compound  case  theory  remark  log10 of the reaction probability at 400 °C
bare TiN(100) surface  reaction MoCl5 → MoCl4* + Cl* at a full inhibitor layer of phenol (bound by phenol → C6H5O* + ½ H2; 5.6 per nm²), lateral cell area 1.78 nm², under 10 Pa of gas  transition-state theory on rev-vdW-DF2//r2SCAN+rVV10  not checked against measurements; from a constrained structure, not a true saddle; the top may be a constrained point on the way into the layer; with estimated vibrations  -38.2